Computed values

BaLiTeF (P4/nmm, #129) was studied in GGA-PBEsol, where its lowest optical phonon at the zone centre (negative if imaginary) equals 70.63 cm⁻¹, its mean electronic relative permittivity equals 4.851, its long-wavelength refractive index (mean over directions) equals 2.203 and its birefringence (extraordinary less ordinary index) equals -0.164. WC-type MoN was studied in SevenNet-0 (machine-learned potential), where its lowest optical phonon at the zone centre (negative if imaginary) equals 213.7 cm⁻¹.